DFT-LDA gives tetragonal NbNi<sub>4</sub> [I4/m] (remark: doubtful: it includes the strain energy of another functional's geometry) an enthalpy of formation of -0.2 eV atom⁻¹.

r2SCAN+rVV10 gives orthorhombic BaCuO<sub>2</sub> [Cmcm] a volume per atom of 16 Å³/atom.

HSE06 hybrid DFT predicts that tetragonal ZrGe<sub>5</sub>Ta<sub>2</sub>C<sub>2</sub> [I4/mmm] has a D(E) averaged from about 0.4 eV below to about 0.4 eV above E<sub>F</sub> of 0.577 states/eV per atom and a frequency of the highest optical mode at Γ in the computed cell of 983.6 1/cm.

DFT (PBEsol) predicts that trigonal Mg<sub>2</sub>SrS<sub>3</sub> [P-3m1] has a volume per atom of 20 Å³/atom.

r2SCAN meta-GGA gives CaLu3 [P-6m2] a volume per atom of 32 Å³/atom.

r2SCAN meta-GGA gives trigonal GaB<sub>2</sub>Sb<sub>3</sub> [P3m1] a volume per atom of 21 Å³/atom.

DFT (PBEsol) gives orthorhombic ordered Mg<sub>0.75</sub>Zn<sub>0.25</sub>O [Pmmm] (-1% uniaxial strain along [010]) a volume per atom of 9 Å³/atom.

PET-OMat-S (machine-learned potential) predicts that triclinic Nb<sub>4</sub>W [P-1] has a volume per atom of 18 Å³/atom.

MACE-MPA-0 (machine-learned potential) predicts that Rb2SiP2 [Ibam] has a volume per atom of 29 Å³/atom.

DFT (PBEsol) gives hexagonal Ti<sub>6</sub>HfAl [P-6m2] (-0.5% biaxial strain in the (0001) plane) a volume per atom of 17 Å³/atom.

DFT (PBEsol) predicts that tetragonal RbKLi<sub>2</sub>Se<sub>2</sub> [P4mm] has a volume per atom of 25 Å³/atom.

r2SCAN meta-GGA gives trigonal Al<sub>2</sub>BAs<sub>3</sub> [P3m1] (+3% biaxial strain in the (0001) plane) a (0001) out-of-plane strain of -1.227 %.

HSE06 hybrid DFT gives monoclinic Au<sub>3</sub>Sn<sub>6</sub>BiSb<sub>2</sub> [C2/m] (+0.75% uniaxial strain along [001]) a D(E) averaged from about 0.4 eV below to about 0.4 eV above E<sub>F</sub> of 0.399 states/eV per atom, a strain energy of 0.240 meV per atom and an axial stress under uniaxial loading (tensile positive) of 0.260 GPa.

HSE06 hybrid DFT gives rhombohedral GaBP<sub>2</sub> [R3m] (+0.5% biaxial strain in the (10-10) plane) a calculated VBM–CBM gap of 1.1 eV.

PET-OMat-S (machine-learned potential) predicts that Pd2ZnAl [P4/mmm] (remark: without LO-TO splitting) has a highest optical phonon frequency at Γ of 281 1/cm.

SevenNet-l3i5 (machine-learned potential) predicts that MgBeZn2O4 [I-42m] has a lowest optical-branch frequency at the BZ center (negative for an imaginary mode) of 162.7 1/cm.